Simulation summary

Crystal & Symmetry & Functional & Result \\
\hline
VRu2P & Cmcm & r2SCAN & V 3d projected DOS at the Fermi level (states/eV per V atom) 0.79; Ru 4d projected DOS at the Fermi level (states/eV per Ru atom) 0.65; P 3p projected DOS at the Fermi level (states/eV per P atom) 0.11 \\
Sc2IrAl & P4/mmm & r2SCAN & Sc 3d projected DOS at the Fermi level (states/eV per Sc atom) 0.42; Ir 5d projected DOS at the Fermi level (states/eV per Ir atom) 0.78; Al 3p projected DOS at the Fermi level (states/eV per Al atom) 0.15 \\
Fe$_2$Ni & P$\bar{3}$m1 & r2SCAN & Fe 3d projected DOS at the Fermi level (states/eV per Fe atom) 0.84; Ni 3d projected DOS at the Fermi level (states/eV per Ni atom) 0.90 \\
Heusler LiIrGa$_2$ & - & r2SCAN & Ir 5d projected DOS at the Fermi level (states/eV per Ir atom) 0.51; Ga 4s projected DOS at the Fermi level (states/eV per Ga atom) 0.054; Ga 4p projected DOS at the Fermi level (states/eV per Ga atom) 0.35 \\
Ba$_2$Pt$_4$Ge$_3$Bi & P$\bar{4}$m2 & r2SCAN & Ba 5d projected DOS at the Fermi level (states/eV per Ba atom) 0.45; Pt 5d projected DOS at the Fermi level (states/eV per Pt atom) 0.31; Ge 4s projected DOS at the Fermi level (states/eV per Ge atom) 0.058; Ge 4p projected DOS at the Fermi level (states/eV per Ge atom) 0.55; Bi 6s projected DOS at the Fermi level (states/eV per Bi atom) 0.030; Bi 6p projected DOS at the Fermi level (states/eV per Bi atom) 0.37 \\
TaPt$_9$Sn$_2$ & P4/mmm & r2SCAN & Ta 5d projected DOS at the Fermi level (states/eV per Ta atom) 0.46; Pt 5d projected DOS at the Fermi level (states/eV per Pt atom) 0.23; Sn 5s projected DOS at the Fermi level (states/eV per Sn atom) 0.011; Sn 5p projected DOS at the Fermi level (states/eV per Sn atom) 0.38 \\
Sr$_2$GaTiO$_6$ & Fm$\bar{3}$m & r2SCAN & Sr 4d projected DOS at the Fermi level (states/eV per Sr atom) 0.035; Ga 4s projected DOS at the Fermi level (states/eV per Ga atom) 0.00; Ga 4p projected DOS at the Fermi level (states/eV per Ga atom) 0.010; Ti 3d projected DOS at the Fermi level (states/eV per Ti atom) 0.015; O 2p projected DOS at the Fermi level (states/eV per O atom) 0.65 \\
ScAgAu$_3$ & Cm & r2SCAN & Sc 3d projected DOS at the Fermi level (states/eV per Sc atom) 0.67; Ag 4d projected DOS at the Fermi level (states/eV per Ag atom) 0.031; Au 5d projected DOS at the Fermi level (states/eV per Au atom) 0.046 \\